Relaxed structures from a DFT study of these cases, among others:
- the reaction HCl(g) → HCl(surface, split or whole) on Si0.5Ge0.5(100)-(2×1), with one H on each dimer atom, after adsorbing 0.8 HCl per nm²
- the removal of one surface atom as SiH2(g) on Si0.5Ge0.5(100)-(2×1), with one H on each dimer atom, after adsorbing 0.8 HCl per nm²
- the removal of one surface atom as SiH(g) on Si0.5Ge0.5(100)-(2×1), with one H on each dimer atom
- the removal of one surface atom as GeH(g) on Si0.5Ge0.5(100)-(2×1), with one H on each dimer atom
- the reaction HCl(g) → HCl(surface, split or whole) on Si0.5Ge0.5(100)-(2×1), with one H on each dimer atom, after adsorbing 1.6 HCl per nm²
- the removal of one surface atom as SiH2(g) on Si0.5Ge0.5(100)-(2×1), with one H on each dimer atom, after adsorbing 1.6 HCl per nm²
- the reaction HCl(g) → HCl(surface, split or whole) on Si0.5Ge0.5(100)-(2×1), with one H on each dimer atom, after adsorbing 2.4 HCl per nm²
- the removal of one surface atom as SiCl3(g) on Si0.5Ge0.5(100)-(2×1), with one H on each dimer atom, after adsorbing 2.4 HCl per nm²

They can include metastable forms and reference structures, such as a clean host or a free molecule. Learned potentials proposed many of the starting structures, and made any amorphous part.

The surface at one coverage (ClGe28H25Si28), relaxed in r2SCAN+rVV10 with the first 32 atoms held:
82
Lattice="11.0667 0 0 0 11.0667 0 0 0 30" pbc="T T F"
H 3.598 0.842 2.015
H 9.121 0.841 2.006
H 4.704 1.916 2.021
H 10.257 1.954 2.036
H 0.807 3.582 2.037
H 6.372 3.599 2.017
H 1.93 4.685 2.029
H 7.483 4.721 2.046
H 9.133 6.326 2.044
H 3.584 6.371 2
H 4.724 7.489 2.036
H 10.237 7.505 2.044
H 0.831 9.102 2.049
H 6.342 9.119 2.042
H 1.928 10.234 2.017
H 7.467 10.225 2.018
Ge 2.767 0 2.959
Ge 8.3 0 2.959
Si 0 2.767 2.959
Ge 5.533 2.767 2.959
Ge 2.767 5.533 2.959
Si 8.3 5.533 2.959
Si 0 8.3 2.959
Si 5.533 8.3 2.959
Si 1.383 1.383 4.343
Ge 6.917 1.383 4.343
Si 4.15 4.15 4.343
Ge 9.683 4.15 4.343
Si 1.383 6.917 4.343
Si 6.917 6.917 4.343
Ge 4.15 9.683 4.343
Ge 9.683 9.683 4.343
Si 2.73 2.79 5.676
Si 0.044 5.53 5.704
Ge 5.533 5.533 5.718
Ge 2.757 8.275 5.743
Si 8.279 8.295 5.687
Si 5.531 11.053 5.715
Ge 11.062 0.049 5.76
Ge 8.331 2.742 5.784
Ge 4.091 1.358 7.029
Ge 9.695 6.929 7.034
Si 1.396 9.704 7.049
Si 1.367 4.128 7.095
Si 6.935 4.166 7.056
Ge 6.908 9.664 7.119
Si 9.712 1.403 7.227
Ge 4.165 6.914 7.222
Ge 5.527 2.778 8.359
Si 8.284 5.549 8.355
Ge 0.031 8.375 8.431
Si 2.722 11.018 8.42
Si 0.041 2.795 8.548
Ge 2.715 5.467 8.583
Si 5.576 8.31 8.599
Ge 8.312 11.048 8.591
Si 1.419 1.329 9.829
Ge 9.635 4.246 9.845
Si 6.994 6.842 9.838
Si 4.123 9.731 9.827
Ge 6.837 1.443 9.912
Ge 4.22 4.081 9.94
Ge 1.319 6.954 9.934
Si 9.736 9.644 9.916
Si 4.994 0.46 11.072
Ge 3.249 2.186 11.14
Ge 7.777 3.328 11.148
Si 6.064 5.078 11.103
Si 10.525 6.058 11.136
Ge 8.794 7.792 11.124
Si 10.988 0.111 11.18
Ge 2.904 8.248 11.246
H 10.027 1.097 11.76
H 3.919 7.255 11.832
H 0.634 10.535 12.316
H 2.236 8.961 12.421
H 5.731 5.476 12.501
H 10.853 5.657 12.534
H 2.87 2.499 12.595
H 8.178 2.979 12.589
H 8.363 8.149 12.554
Cl 5.508 10.941 13.002

The surface at one coverage (Cl2Ge28H26Si28), relaxed in r2SCAN+rVV10 with the first 32 atoms held:
84
Lattice="11.0667 0 0 0 11.0667 0 0 0 30" pbc="T T F"
H 3.598 0.842 2.015
H 9.121 0.841 2.006
H 4.704 1.916 2.021
H 10.257 1.954 2.036
H 0.807 3.582 2.037
H 6.372 3.599 2.017
H 1.93 4.685 2.029
H 7.483 4.721 2.046
H 9.133 6.326 2.044
H 3.584 6.371 2
H 4.724 7.489 2.036
H 10.237 7.505 2.044
H 0.831 9.102 2.049
H 6.342 9.119 2.042
H 1.928 10.234 2.017
H 7.467 10.225 2.018
Ge 2.767 0 2.959
Ge 8.3 0 2.959
Si 0 2.767 2.959
Ge 5.533 2.767 2.959
Ge 2.767 5.533 2.959
Si 8.3 5.533 2.959
Si 0 8.3 2.959
Si 5.533 8.3 2.959
Si 1.383 1.383 4.343
Ge 6.917 1.383 4.343
Si 4.15 4.15 4.343
Ge 9.683 4.15 4.343
Si 1.383 6.917 4.343
Si 6.917 6.917 4.343
Ge 4.15 9.683 4.343
Ge 9.683 9.683 4.343
Si 2.73 2.789 5.676
Si 0.044 5.531 5.7
Ge 5.54 5.516 5.718
Ge 2.747 8.297 5.745
Si 8.276 8.296 5.683
Si 5.531 11.052 5.717
Ge 0.017 0.04 5.763
Ge 8.313 2.749 5.781
Ge 4.087 1.354 7.036
Ge 9.691 6.929 7.027
Si 1.369 4.133 7.088
Si 6.909 4.139 7.097
Si 1.427 9.732 7.107
Ge 6.908 9.661 7.117
Si 9.711 1.402 7.176
Ge 4.162 6.916 7.175
Ge 5.497 2.732 8.427
Si 8.282 5.542 8.355
Ge 0.03 8.371 8.431
Si 0.016 2.788 8.499
Ge 2.732 5.489 8.548
Si 2.767 11.059 8.508
Ge 8.338 11.059 8.549
Si 5.559 8.283 8.564
Si 1.367 1.374 9.832
Ge 9.643 4.232 9.833
Si 6.986 6.845 9.826
Ge 6.877 1.399 9.915
Ge 4.192 4.112 9.948
Ge 1.329 6.949 9.921
Si 4.17 9.694 9.851
Si 9.73 9.651 9.898
Ge 7.8 3.3 11.133
Si 6.089 5.054 11.084
Si 10.511 6.073 11.1
Ge 8.781 7.804 11.099
Si 10.943 0.136 11.173
Ge 2.888 8.247 11.25
Si 5.623 10.922 11.223
Ge 2.63 2.805 11.269
H 9.956 1.109 11.729
H 6.597 9.953 11.806
H 1.651 3.807 11.889
H 3.854 7.257 11.907
H 0.588 10.588 12.325
H 4.913 0.513 12.351
H 3.293 2.035 12.411
H 2.181 9.015 12.366
H 8.392 8.12 12.547
H 8.173 3.001 12.591
Cl 5.723 5.546 13.072
Cl 10.888 5.601 13.088

The surface at one coverage (Cl3Ge28H27Si28), relaxed in r2SCAN+rVV10 with the first 32 atoms held:
86
Lattice="11.0667 0 0 0 11.0667 0 0 0 30" pbc="T T F"
H 3.598 0.842 2.015
H 9.121 0.841 2.006
H 4.704 1.916 2.021
H 10.257 1.954 2.036
H 0.807 3.582 2.037
H 6.372 3.599 2.017
H 1.93 4.685 2.029
H 7.483 4.721 2.046
H 9.133 6.326 2.044
H 3.584 6.371 2
H 4.724 7.489 2.036
H 10.237 7.505 2.044
H 0.831 9.102 2.049
H 6.342 9.119 2.042
H 1.928 10.234 2.017
H 7.467 10.225 2.018
Ge 2.767 0 2.959
Ge 8.3 0 2.959
Si 0 2.767 2.959
Ge 5.533 2.767 2.959
Ge 2.767 5.533 2.959
Si 8.3 5.533 2.959
Si 0 8.3 2.959
Si 5.533 8.3 2.959
Si 1.383 1.383 4.343
Ge 6.917 1.383 4.343
Si 4.15 4.15 4.343
Ge 9.683 4.15 4.343
Si 1.383 6.917 4.343
Si 6.917 6.917 4.343
Ge 4.15 9.683 4.343
Ge 9.683 9.683 4.343
Si 2.751 2.798 5.676
Si 0.035 5.513 5.7
Ge 5.574 5.503 5.725
Ge 2.72 8.326 5.74
Si 8.259 8.289 5.693
Si 5.544 11.065 5.719
Ge 0.024 0.006 5.756
Ge 8.289 2.77 5.789
Ge 9.632 6.864 7.027
Ge 4.153 1.411 7.05
Si 9.685 1.369 7.106
Si 1.379 4.125 7.079
Ge 4.19 6.955 7.089
Ge 6.902 9.674 7.133
Si 6.928 4.16 7.19
Si 1.388 9.705 7.175
Si 11.065 2.704 8.407
Ge 2.774 5.567 8.441
Si 2.798 0.065 8.46
Si 8.291 5.545 8.521
Ge 11.003 8.247 8.451
Si 5.504 8.311 8.545
Ge 8.365 11.059 8.545
Ge 5.53 2.769 8.564
Si 1.355 1.364 9.822
Ge 9.776 4.15 9.825
Si 4.044 9.681 9.828
Ge 4.118 4.211 9.941
Ge 1.357 6.905 9.919
Si 6.903 6.928 9.857
Si 9.748 9.648 9.901
Ge 7.011 1.431 9.965
H 4.871 10.454 10.786
H 6.198 0.583 10.944
Ge 2.188 3.246 11.106
Si 0.497 5.036 11.123
Ge 2.225 8.837 11.121
Si 0.495 10.592 11.071
Si 5.448 5.708 11.244
Ge 8.327 8.274 11.233
Ge 8.559 2.697 11.302
H 9.559 1.704 11.912
H 4.535 6.686 11.904
H 9.185 7.337 12.097
H 7.479 9.127 12.184
H 6.197 4.989 12.307
H 7.895 3.452 12.453
H 0.097 5.318 12.532
H 0.162 10.956 12.478
H 2.628 8.525 12.568
Cl 3.669 0.797 13.316
Si 2.655 2.584 13.319
Cl 3.812 3.964 14.297
Cl 0.936 2.328 14.403

The surface at one coverage (Cl3Ge28H27Si28), relaxed in r2SCAN+rVV10 with the first 32 atoms held:
86
Lattice="11.0667 0 0 0 11.0667 0 0 0 30" pbc="T T F"
H 3.598 0.842 2.015
H 9.121 0.841 2.006
H 4.704 1.916 2.021
H 10.257 1.954 2.036
H 0.807 3.582 2.037
H 6.372 3.599 2.017
H 1.93 4.685 2.029
H 7.483 4.721 2.046
H 9.133 6.326 2.044
H 3.584 6.371 2
H 4.724 7.489 2.036
H 10.237 7.505 2.044
H 0.831 9.102 2.049
H 6.342 9.119 2.042
H 1.928 10.234 2.017
H 7.467 10.225 2.018
Ge 2.767 0 2.959
Ge 8.3 0 2.959
Si 0 2.767 2.959
Ge 5.533 2.767 2.959
Ge 2.767 5.533 2.959
Si 8.3 5.533 2.959
Si 0 8.3 2.959
Si 5.533 8.3 2.959
Si 1.383 1.383 4.343
Ge 6.917 1.383 4.343
Si 4.15 4.15 4.343
Ge 9.683 4.15 4.343
Si 1.383 6.917 4.343
Si 6.917 6.917 4.343
Ge 4.15 9.683 4.343
Ge 9.683 9.683 4.343
Si 2.729 2.79 5.671
Si 0.047 5.527 5.703
Ge 5.554 5.527 5.718
Ge 2.723 8.291 5.749
Si 8.275 8.299 5.692
Si 5.538 11.05 5.714
Ge 0.002 0.029 5.766
Ge 8.331 2.755 5.788
Ge 4.09 1.354 7.016
Ge 9.694 6.925 7.029
Si 1.374 4.13 7.095
Si 6.964 4.187 7.097
Si 1.351 9.676 7.122
Ge 6.913 9.672 7.138
Si 9.724 1.403 7.199
Ge 4.161 6.922 7.165
Ge 5.531 2.777 8.348
Si 8.322 5.588 8.423
Si 2.725 11.022 8.421
Si 0.043 2.778 8.527
Ge 2.76 5.477 8.544
Ge 11.034 8.311 8.522
Ge 8.335 0.017 8.588
Si 5.525 8.305 8.567
Si 1.494 1.4 9.815
Si 6.913 6.849 9.829
Si 4.123 9.752 9.833
Ge 6.82 1.433 9.899
Ge 4.231 4.079 9.924
Ge 9.682 4.223 9.86
Ge 1.374 6.908 9.934
Si 9.611 9.595 9.947
H 0.643 0.609 10.74
H 10.458 10.337 10.911
Si 5.006 0.459 11.109
Ge 7.767 3.333 11.112
Si 6.041 5.078 11.098
Ge 3.3 2.208 11.15
Ge 8.087 8.333 11.247
Ge 2.789 8.377 11.249
Si 0.083 5.446 11.285
H 7.049 9.31 11.819
H 1.004 4.463 11.925
H 3.705 7.536 12.149
H 1.907 9.238 12.163
H 10.431 6.181 12.355
H 8.761 7.642 12.43
H 5.356 0.044 12.496
H 5.719 5.463 12.503
H 2.875 2.556 12.583
Cl 9.254 0.844 13.255
Si 8.248 2.634 13.311
Cl 6.505 2.352 14.354
Cl 9.4 3.959 14.365

The surface at one coverage (Cl4Ge28H28Si28), relaxed in r2SCAN+rVV10 with the first 32 atoms held:
88
Lattice="11.0667 0 0 0 11.0667 0 0 0 30" pbc="T T F"
H 3.598 0.842 2.015
H 9.121 0.841 2.006
H 4.704 1.916 2.021
H 10.257 1.954 2.036
H 0.807 3.582 2.037
H 6.372 3.599 2.017
H 1.93 4.685 2.029
H 7.483 4.721 2.046
H 9.133 6.326 2.044
H 3.584 6.371 2
H 4.724 7.489 2.036
H 10.237 7.505 2.044
H 0.831 9.102 2.049
H 6.342 9.119 2.042
H 1.928 10.234 2.017
H 7.467 10.225 2.018
Ge 2.767 0 2.959
Ge 8.3 0 2.959
Si 0 2.767 2.959
Ge 5.533 2.767 2.959
Ge 2.767 5.533 2.959
Si 8.3 5.533 2.959
Si 0 8.3 2.959
Si 5.533 8.3 2.959
Si 1.383 1.383 4.343
Ge 6.917 1.383 4.343
Si 4.15 4.15 4.343
Ge 9.683 4.15 4.343
Si 1.383 6.917 4.343
Si 6.917 6.917 4.343
Ge 4.15 9.683 4.343
Ge 9.683 9.683 4.343
Si 5.542 0 5.718
Si 2.75 2.796 5.681
Si 0.035 5.514 5.705
Ge 5.559 5.508 5.721
Ge 2.725 8.3 5.741
Si 8.257 8.291 5.69
Ge 0.021 0.023 5.752
Ge 8.316 2.767 5.793
Ge 9.629 6.868 7.024
Ge 4.151 1.41 7.054
Si 9.73 1.4 7.148
Si 1.375 4.122 7.091
Si 6.94 4.172 7.147
Ge 4.154 6.909 7.131
Si 1.38 9.697 7.129
Ge 6.899 9.672 7.13
Si 2.784 0.018 8.418
Ge 10.983 8.291 8.42
Ge 8.374 0.008 8.526
Si 0.047 2.744 8.498
Ge 5.555 2.802 8.515
Ge 2.724 5.515 8.526
Si 8.27 5.556 8.502
Si 5.492 8.29 8.531
Si 1.406 1.303 9.841
Ge 9.716 4.183 9.84
Si 4.038 9.662 9.807
Ge 7.006 1.448 9.918
Si 6.896 6.933 9.851
Ge 1.314 6.983 9.896
Si 9.731 9.663 9.899
Ge 4.158 4.173 9.967
H 4.882 10.447 10.74
H 6.179 0.588 10.869
Ge 2.229 8.852 11.132
Si 0.484 10.578 11.082
Ge 3.028 2.409 11.215
Si 0.196 5.362 11.181
Si 5.447 5.724 11.248
Ge 8.109 8.495 11.199
Ge 8.516 2.697 11.302
H 4.127 1.349 11.415
H 1.233 4.35 11.519
H 7.08 9.547 11.636
H 4.51 6.725 11.833
H 9.522 1.699 11.886
H 6.165 5.051 12.362
H 7.837 3.429 12.457
H 8.668 7.86 12.463
H 0.152 10.955 12.484
H 2.627 8.499 12.57
Cl 10.524 5.986 13.004
Si 2.504 2.918 13.478
Cl 2.983 4.857 13.946
Cl 0.546 2.611 13.987
Cl 3.644 1.702 14.669

The surface at one coverage (Cl4Ge28H28Si28), relaxed in r2SCAN+rVV10 with the first 32 atoms held:
88
Lattice="11.0667 0 0 0 11.0667 0 0 0 30" pbc="T T F"
H 3.598 0.842 2.015
H 9.121 0.841 2.006
H 4.704 1.916 2.021
H 10.257 1.954 2.036
H 0.807 3.582 2.037
H 6.372 3.599 2.017
H 1.93 4.685 2.029
H 7.483 4.721 2.046
H 9.133 6.326 2.044
H 3.584 6.371 2
H 4.724 7.489 2.036
H 10.237 7.505 2.044
H 0.831 9.102 2.049
H 6.342 9.119 2.042
H 1.928 10.234 2.017
H 7.467 10.225 2.018
Ge 2.767 0 2.959
Ge 8.3 0 2.959
Si 0 2.767 2.959
Ge 5.533 2.767 2.959
Ge 2.767 5.533 2.959
Si 8.3 5.533 2.959
Si 0 8.3 2.959
Si 5.533 8.3 2.959
Si 1.383 1.383 4.343
Ge 6.917 1.383 4.343
Si 4.15 4.15 4.343
Ge 9.683 4.15 4.343
Si 1.383 6.917 4.343
Si 6.917 6.917 4.343
Ge 4.15 9.683 4.343
Ge 9.683 9.683 4.343
Si 5.533 0 5.707
Si 2.75 2.791 5.675
Si 0.025 5.541 5.706
Ge 5.549 5.528 5.725
Ge 2.722 8.286 5.747
Si 8.274 8.28 5.696
Ge 0.002 0.031 5.756
Ge 8.332 2.755 5.789
Ge 4.143 1.394 7.05
Si 1.377 4.149 7.053
Si 6.969 4.189 7.102
Ge 9.659 6.901 7.085
Si 1.354 9.684 7.107
Ge 6.892 9.66 7.094
Si 9.727 1.399 7.19
Ge 4.145 6.912 7.174
Ge 5.6 2.812 8.437
Si 2.761 11.023 8.382
Si 0.099 2.775 8.471
Ge 2.737 5.455 8.55
Si 8.291 5.526 8.507
Si 5.524 8.306 8.544
Ge 11.027 8.326 8.517
Ge 8.32 11.043 8.523
Si 1.517 1.383 9.759
Si 6.869 6.861 9.848
Si 4.12 9.743 9.817
Ge 6.883 1.358 9.914
Ge 9.757 4.143 9.855
Ge 1.377 6.944 9.93
Si 9.58 9.605 9.931
Ge 4.197 4.074 9.954
H 0.599 0.574 10.588
H 10.345 10.424 10.903
Si 5.015 0.434 11.086
Ge 3.301 2.157 11.144
Si 11 5.618 11.249
Si 5.361 5.709 11.213
Ge 7.984 8.427 11.223
Ge 2.523 8.656 11.221
Ge 8.299 2.797 11.27
H 1.44 9.7 11.533
H 4.343 6.718 11.598
H 6.907 9.456 11.597
H 7.345 3.821 11.903
H 10.059 6.437 12.051
H 5.312 0.026 12.485
H 5.961 5.214 12.478
H 8.535 7.868 12.532
H 2.919 2.421 12.6
Cl 1.066 4.572 12.632
H 3.072 8.182 12.564
Cl 11.044 1.093 13.292
Si 9.164 1.893 13.299
Cl 7.903 0.412 13.947
Cl 9.138 3.398 14.686

The surface at one coverage (Cl4Ge28H28Si28), relaxed in r2SCAN+rVV10 with the first 32 atoms held:
88
Lattice="11.0667 0 0 0 11.0667 0 0 0 30" pbc="T T F"
H 3.598 0.842 2.015
H 9.121 0.841 2.006
H 4.704 1.916 2.021
H 10.257 1.954 2.036
H 0.807 3.582 2.037
H 6.372 3.599 2.017
H 1.93 4.685 2.029
H 7.483 4.721 2.046
H 9.133 6.326 2.044
H 3.584 6.371 2
H 4.724 7.489 2.036
H 10.237 7.505 2.044
H 0.831 9.102 2.049
H 6.342 9.119 2.042
H 1.928 10.234 2.017
H 7.467 10.225 2.018
Ge 2.767 0 2.959
Ge 8.3 0 2.959
Si 0 2.767 2.959
Ge 5.533 2.767 2.959
Ge 2.767 5.533 2.959
Si 8.3 5.533 2.959
Si 0 8.3 2.959
Si 5.533 8.3 2.959
Si 1.383 1.383 4.343
Ge 6.917 1.383 4.343
Si 4.15 4.15 4.343
Ge 9.683 4.15 4.343
Si 1.383 6.917 4.343
Si 6.917 6.917 4.343
Ge 4.15 9.683 4.343
Ge 9.683 9.683 4.343
Si 2.753 2.784 5.676
Si 0.033 5.531 5.705
Ge 5.548 5.529 5.718
Ge 2.719 8.292 5.745
Si 8.281 8.276 5.694
Si 5.534 11.065 5.709
Ge 11.064 0.036 5.762
Ge 8.333 2.756 5.792
Ge 4.137 1.384 7.06
Si 1.377 4.131 7.059
Si 6.96 4.192 7.097
Ge 9.669 6.891 7.077
Si 1.35 9.685 7.111
Ge 6.907 9.666 7.089
Si 9.727 1.408 7.205
Ge 4.146 6.918 7.161
Ge 5.588 2.819 8.434
Si 2.731 11.035 8.404
Si 0.078 2.794 8.506
Ge 2.74 5.458 8.528
Si 8.266 5.553 8.493
Si 5.508 8.335 8.521
Ge 11.031 8.314 8.513
Ge 8.318 11.052 8.539
Si 1.507 1.4 9.805
Si 6.851 6.911 9.821
Si 4.12 9.761 9.808
Ge 6.871 1.389 9.926
Ge 4.185 4.094 9.943
Ge 9.701 4.183 9.869
Ge 1.39 6.922 9.916
Si 9.6 9.597 9.928
H 0.648 0.587 10.699
H 10.429 10.359 10.893
Si 5.019 0.442 11.097
Ge 3.315 2.178 11.154
Si 5.68 5.433 11.187
Si 10.992 5.629 11.247
Ge 7.997 8.434 11.221
Ge 2.696 8.488 11.233
Ge 8.575 2.514 11.255
H 9.652 1.43 11.453
H 6.946 9.482 11.625
H 6.732 4.498 11.667
H 1.697 9.442 11.904
H 10.117 6.529 12.032
H 3.478 7.786 12.343
H 5.074 6.08 12.379
H 5.329 0.009 12.487
H 8.541 7.836 12.514
H 2.935 2.451 12.608
Cl 0.958 4.498 12.643
Si 8.041 3.046 13.517
Cl 6.063 2.71 13.952
Cl 8.465 4.976 14.058
Cl 9.149 1.808 14.713

The surface at one coverage (Cl6Ge28H30Si28), relaxed in r2SCAN+rVV10 with the first 32 atoms held:
92
Lattice="11.0667 0 0 0 11.0667 0 0 0 30" pbc="T T F"
H 3.598 0.842 2.015
H 9.121 0.841 2.006
H 4.704 1.916 2.021
H 10.257 1.954 2.036
H 0.807 3.582 2.037
H 6.372 3.599 2.017
H 1.93 4.685 2.029
H 7.483 4.721 2.046
H 9.133 6.326 2.044
H 3.584 6.371 2
H 4.724 7.489 2.036
H 10.237 7.505 2.044
H 0.831 9.102 2.049
H 6.342 9.119 2.042
H 1.928 10.234 2.017
H 7.467 10.225 2.018
Ge 2.767 0 2.959
Ge 8.3 0 2.959
Si 0 2.767 2.959
Ge 5.533 2.767 2.959
Ge 2.767 5.533 2.959
Si 8.3 5.533 2.959
Si 0 8.3 2.959
Si 5.533 8.3 2.959
Si 1.383 1.383 4.343
Ge 6.917 1.383 4.343
Si 4.15 4.15 4.343
Ge 9.683 4.15 4.343
Si 1.383 6.917 4.343
Si 6.917 6.917 4.343
Ge 4.15 9.683 4.343
Ge 9.683 9.683 4.343
Si 2.751 2.784 5.674
Si 0.028 5.54 5.674
Ge 5.542 5.516 5.719
Si 8.287 8.282 5.686
Si 5.547 11.053 5.691
Ge 0.011 0.03 5.758
Ge 8.301 2.77 5.82
Ge 2.718 8.306 5.779
Ge 4.14 1.351 7.029
Si 1.368 4.162 7.021
Ge 9.68 6.892 7.047
Ge 6.929 9.681 7.079
Si 9.745 1.41 7.176
Si 6.88 4.172 7.165
Ge 4.15 6.887 7.172
Si 1.374 9.741 7.17
Si 8.304 5.523 8.446
Si 2.789 0.018 8.504
Ge 8.356 0.005 8.521
Ge 5.498 2.731 8.519
Si 0.113 2.784 8.454
Ge 0.009 8.285 8.488
Si 5.55 8.31 8.474
Ge 2.726 5.427 8.551
Si 1.865 1.825 9.766
Ge 9.718 4.121 9.789
Si 6.932 6.915 9.758
Si 4.181 9.687 9.804
Ge 6.899 1.341 9.945
Ge 3.631 3.568 9.907
Ge 1.402 6.906 9.941
Si 9.674 9.611 9.86
H 6.03 6.051 10.564
H 10.562 10.392 10.756
Ge 8.01 8.511 11.147
Si 5.216 0.195 11.17
Ge 8.156 2.962 11.22
Ge 10.788 5.74 11.21
Ge 2.841 8.352 11.238
H 4.135 1.213 11.282
H 6.93 9.606 11.295
H 9.683 6.79 11.379
H 7.206 4.092 11.623
H 10.756 0.855 11.944
Si 0.93 1.656 11.922
H 5.155 5.401 12.128
H 3.766 7.525 12.135
H 1.972 9.24 12.128
Si 4.254 4.236 12.169
H 0.583 3.039 12.314
H 8.793 2.401 12.491
H 5.556 10.822 12.545
H 0.04 5.237 12.607
Cl 5.217 2.847 13.345
Cl 2.631 4.846 13.267
Cl 2.153 0.891 13.392
Si 8.507 8.032 13.415
Cl 8.059 6.1 13.927
Cl 10.473 8.401 13.859
Cl 7.372 9.261 14.593

The surface at one coverage (Cl6Ge28H30Si28), relaxed in r2SCAN+rVV10 with the first 32 atoms held:
92
Lattice="11.0667 0 0 0 11.0667 0 0 0 30" pbc="T T F"
H 3.598 0.842 2.015
H 9.121 0.841 2.006
H 4.704 1.916 2.021
H 10.257 1.954 2.036
H 0.807 3.582 2.037
H 6.372 3.599 2.017
H 1.93 4.685 2.029
H 7.483 4.721 2.046
H 9.133 6.326 2.044
H 3.584 6.371 2
H 4.724 7.489 2.036
H 10.237 7.505 2.044
H 0.831 9.102 2.049
H 6.342 9.119 2.042
H 1.928 10.234 2.017
H 7.467 10.225 2.018
Ge 2.767 0 2.959
Ge 8.3 0 2.959
Si 0 2.767 2.959
Ge 5.533 2.767 2.959
Ge 2.767 5.533 2.959
Si 8.3 5.533 2.959
Si 0 8.3 2.959
Si 5.533 8.3 2.959
Si 1.383 1.383 4.343
Ge 6.917 1.383 4.343
Si 4.15 4.15 4.343
Ge 9.683 4.15 4.343
Si 1.383 6.917 4.343
Si 6.917 6.917 4.343
Ge 4.15 9.683 4.343
Ge 9.683 9.683 4.343
Si 2.752 2.789 5.668
Ge 5.555 5.517 5.731
Si 0.006 5.555 5.67
Si 8.282 8.277 5.694
Si 5.556 11.038 5.68
Ge 0.016 0.023 5.769
Ge 8.301 2.77 5.815
Ge 2.732 8.299 5.773
Ge 4.17 1.353 6.997
Si 1.344 4.174 6.988
Ge 9.665 6.895 7.078
Ge 6.908 9.658 7.091
Si 9.723 1.403 7.172
Si 6.907 4.177 7.181
Ge 4.169 6.902 7.184
Si 1.394 9.719 7.168
Si 0.071 2.812 8.422
Si 2.808 0.035 8.457
Ge 8.316 0 8.512
Ge 5.49 2.757 8.502
Ge 2.703 5.455 8.496
Si 8.28 5.549 8.515
Si 5.546 8.312 8.548
Ge 11.055 8.311 8.507
Si 1.845 1.836 9.653
Ge 3.569 3.567 9.777
Ge 9.75 4.181 9.841
Si 4.178 9.749 9.832
Ge 6.877 1.368 9.943
Ge 1.363 6.885 9.943
Si 6.94 6.943 9.868
Si 9.674 9.674 9.874
H 6.068 6.065 10.711
H 10.551 10.539 10.714
H 1.442 1.479 11.047
Ge 8.591 2.536 11.206
Ge 2.576 8.598 11.173
Si 5.3 0.167 11.254
Si 0.175 5.337 11.291
Ge 8.311 8.315 11.253
H 9.655 1.445 11.44
H 1.48 9.658 11.409
H 4.276 1.152 11.708
H 1.159 4.315 11.751
Ge 4.089 4.073 12.074
H 7.442 9.2 12.141
H 9.184 7.466 12.171
H 5.562 3.76 12.303
H 3.851 5.558 12.314
H 10.578 5.906 12.486
H 5.872 10.587 12.458
H 3.238 3.254 13.037
Si 8.295 3.241 13.448
Si 3.249 8.297 13.425
Cl 7.695 5.187 13.657
Cl 5.197 7.716 13.668
Cl 3.053 10.119 14.345
Cl 6.976 2.038 14.45
Cl 10.126 3.084 14.358
Cl 2.042 6.959 14.396
